Simulation summary

Ce-doped polar orthorhombic ZrO2 (Pca2₁) with Ce on 6.25% of cation sites, (001) film, -1% epitaxial strain, one Zr30Ce2O64 SQS supercell by r2SCAN+rVV10 -> cell volume divided by the number of cation sites 33.92 Å³, ⟨δ_polar⟩ of the anions from fluorite sites 0.287 Å, (σxx + σyy)/2 with z along the plane normal, tensile positive -4.6 GPa
polar o-ZrO2 co-doped on the cation sublattice with In (12.5%) and Nb (12.5%), zero pressure, single Zr24In4Nb4O64 SQS realization, uniform (no nucleation or domain walls) switching through the tetragonal phase by r2SCAN+rVV10 -> volume per cation site at the transition state 34.00 Å³, theoretical band gap Eg (at the transition state) 3.63 eV
antipolar orthorhombic (Pbca) ZrO2 co-doped with 6.25 cat.% Y and 6.25 cat.% Ta, cell and ions relaxed to zero stress, single Zr28Y2Ta2O64 SQS cell by r2SCAN+rVV10 -> cell volume divided by the number of cation sites 33.75 Å³
antipolar orthorhombic (Pbca) HfO2 doped with 6.25 cat.% Ce, coherent with the (111) plane of the polar phase at -2% biaxial strain, in its own most stable orientation, one SQS supercell (Hf30Ce2O64) by r2SCAN+rVV10 -> cell volume divided by the number of cation sites 32.67 Å³, (σxx + σyy)/2 with z along the plane normal, tensile positive -8.3 GPa
Mg-substituted polar orthorhombic ZrO2 with Mg on 3.12% of cation sites and 1.56% of the O sites vacant to compensate it, (111) film, -2% epitaxial strain, one Zr31MgO63 SQS supercell by r2SCAN+rVV10 -> cell volume divided by the number of cation sites 33.17 Å³, ⟨δ_polar⟩ of the anions from fluorite sites 0.287 Å, (σxx + σyy)/2 with z along the plane normal, tensile positive -7.5 GPa
polar orthorhombic (Pca21) HfO2 with Ce on 9.38% of the cation sites, stress-free, one quasi-random Hf29Ce3O64 cell, uniform polarization reversal with oxygen crossing the cation planes, through Pbcm by r2SCAN+rVV10 -> volume per cation site at the transition state 33.09 Å³, theoretical band gap Eg (at the transition state) 2.26 eV
Lu-substituted polar orthorhombic Hf0.5Zr0.5O2 with Lu on 6.25% of cation sites and 1.56% of the O sites vacant to compensate it, (001) film, -2% epitaxial strain, one Hf15Zr15Lu2O63 SQS supercell by r2SCAN+rVV10 -> cell volume divided by the number of cation sites 32.85 Å³, ⟨δ_polar⟩ of the anions from fluorite sites 0.285 Å, (σxx + σyy)/2 with z along the plane normal, tensile positive -9.8 GPa
Y-substituted polar orthorhombic ZrO2 with Y on 6.25% of cation sites and 1.56% of the O sites vacant to compensate it, zero external stress, single Zr30Y2O63 SQS cell, lowest-lying free (unconstrained) switching path found, 32-f.u. cell by r2SCAN+rVV10 -> volume per cation site at the transition state 34.22 Å³, theoretical band gap Eg (at the transition state) 4.13 eV